Calculations on glassy Si₀.₅₈B₀.₂₄Ge₀.₁₈O₁.₈₈ with r2SCAN with HSE06's shift (remark: a learned potential made the glass) yield a calculated Tauc gap of 5.92 eV and a refractive index at 633 nm of 1.504.
Calculations on glassy silicon lanthanum calcium oxynitride (La/(Si+La+Ca) = 0.38, Ca/(Si+La+Ca) = 0.1, N/(N+O) = 0.2) with r2SCAN with HSE06's shift (remark: a learned potential made the glass) yield a calculated Tauc gap of 4.66 eV and a refractive index at 633 nm of 1.892.
With r²SCAN, we obtain for melt-quenched amorphous Ca–Zr–Y (70 at.% Ca, 20 at.% Zr and 10 at.% Y) (remark: a learned potential made the glass) a density of 2.394 g/cm³, a mean coordination of 12.3, a mean bond length of 3.762 Å and a formation energy of 0.162 eV/atom.
Calculations on glassy Sb₀.₅₅P₀.₁₅Te₀.₃ with r2SCAN+rVV10 (remark: a learned potential made the glass) yield a density of 5.753 g/cm³, a Young's modulus of 27.6 GPa, a mean coordination of 2.86, a mean bond length of 2.800 Å and a formation energy of 0.0869 eV/atom.